Simulation summary

Compound; Case; Method; Remark; Result
the reaction Si3H8* → SiH3SiH2SiH2* + H* on Ni/Si-terminated NiSi(111) precovered with 6.9 Cl per nm²; 1.16 nm² cell; rev-vdW-DF2; "this method missed its lab check on clean surfaces' barriers; the layer rearranges into a higher form than its reference, and a lower one may exist"; E_a of the reverse step, with the products adsorbed apart as the reference 0.45 eV
the reaction NiCl2* → NiCl* + Cl* on Al/Ni-terminated NiAl(110) precovered with 3.2 CH3CH(CH2)CH3 per nm²; 0.94 nm² cell; optB88-vdW//rev-vdW-DF2; the same calculation in rev-vdW-DF2 missed its lab check on clean surfaces' barriers; "E_a of the reverse step, with the products adsorbed apart as the reference 0.69 eV; transition-state energy relative to that on the clean surface, both referenced to the gas phase 0.15 eV"
Al(CH3)3* → Al(CH3)2* + CH3* on Cl-precovered (8.6 nm⁻²) Al/Sc-terminated Al3Sc(111); 1.16 nm² cell; optB88-vdW//rev-vdW-DF2; "the same calculation in rev-vdW-DF2 missed its lab check on clean surfaces' barriers; the layer rearranges into a higher form than its reference, and a lower one may exist"; E_a of the reverse step, with the products adsorbed apart as the reference 1.64 eV
Al(CH3)3* → Al(CH3)2* + CH3* step on a mixed Al/Co-terminated CoAl(110) slab carrying 6.6 co-adsorbed CH3 per nm² beforehand; 0.91 nm² cell; optB88-vdW//rev-vdW-DF2; "the same calculation in rev-vdW-DF2 missed its lab check on clean surfaces' barriers; the layer rearranges into a higher form than its reference, and a lower one may exist; an adsorbed state may be short-lived; only an estimate, as no saddle converged; DFT didn't follow the whole path"; E_a of the reverse step, with the products adsorbed apart as the reference 1.66 eV
the reaction SiH2Cl2* → SiHCl2* + H* on Si-terminated TaSi2(10-12) precovered with 3.9 N(CH3)2 per nm²; 1.53 nm² cell; RPBE//rev-vdW-DF2; "the layer rearranges into a higher form than its reference, and a lower one may exist; the surface itself rearranges; getting through the layer probably has a higher barrier"; E_a of the reverse step, with the products adsorbed apart as the reference 0.04 eV
reaction NH3* + F* → NH2* + HF* on Ru(0001) precovered with 11.8 F per nm²; 1.02 nm² cell; optB88-vdW//rev-vdW-DF2; "the same calculation in rev-vdW-DF2 missed its lab check on clean surfaces' barriers; an adsorbed state may be short-lived"; E_a of the reverse step, with the products adsorbed apart as the reference 0.98 eV
dissociation of adsorbed H2 into 2 H adatoms on Ir(211) at a Cp coverage of 2.2 nm⁻²; 1.82 nm² cell; r2SCAN+rVV10//rev-vdW-DF2; "the same calculation in rev-vdW-DF2 missed its lab check on clean surfaces' barriers; the saddle is mainly another motion than the bond's breaking"; E_a of the reverse step, with the products adsorbed apart as the reference 1.31 eV
SiH4(ads) → SiH3(ads) + H(ads) on Si-terminated tetragonal WSi2(112), N(CH3)2-precovered at 4.0 nm⁻²; 1.24 nm² cell; RPBE//rev-vdW-DF2; -; "E_a of the reverse step, with the products adsorbed apart as the reference 1.49 eV; TS energy vs. gas-phase reactant 1.50 eV"
the reaction SiH3CH3* → CH3* + SiH3* on Si-terminated tetragonal MoSi2(112) precovered with 19.4 Mo per nm²; 1.24 nm² cell; rev-vdW-DF2; "this method missed its lab check on clean surfaces' barriers; the surface itself rearranges; the layer rearranges into a lower form than its reference; an adsorbed state may be short-lived"; E_a of the reverse step, with the products adsorbed apart as the reference 1.73 eV
dissociation of adsorbed SiH3Cl into adsorbed SiH3 and adsorbed Cl on Si-terminated MnP-type RhSi(011) (axes b < a < c) precovered with 12.6 Si atoms/nm²; 1.58 nm² cell; r2SCAN+rVV10//rev-vdW-DF2; "the same calculation in rev-vdW-DF2 missed its lab check on clean surfaces' barriers; the surface itself rearranges; the search may have missed a lower arrangement of the layer"; E_a of the reverse step, with the products adsorbed apart as the reference 1.34 eV
elementary step SiHCl3* → SiHCl2* + Cl* on CoSi(100) (Co/Si termination) precovered with 8.5 Cl nm⁻²; 1.17 nm² cell; RPBE//rev-vdW-DF2; "the surface itself rearranges; the layer rearranges into a higher form than its reference, and a lower one may exist; the saddle has no imaginary mode on a rigid slab"; E_a of the reverse step, with the products adsorbed apart as the reference 0.80 eV
SiH3CH3* → CH3* + SiH3* step on Si-terminated C54 TiSi2(111) at a C6H6 pre-coverage of 1.7 nm⁻²; 1.82 nm² cell; rev-vdW-DF2; this method missed its lab check on clean surfaces' barriers; "E_a of the reverse step, with the products adsorbed apart as the reference 0.74 eV; TS energy vs. gas-phase reactant 0.33 eV"